r2SCAN+rVV10 run on bare W(110), reaction MoO2Br2 → MoO2Br* + Br* at a full inhibitor layer of (dimethylamino)trimethylsilane (bound by SiMe3(NMe2) → SiC5H14N* + ½ H2; 2.0 per nm²), 1.48 nm² cell finished: Bader charge of the reacting W atom at the transition state = 0.36 e, Bader charge of the reacting Mo atom at the transition state = 0.94 e, Bader charge of the reacting Br atom at the transition state = -0.55 e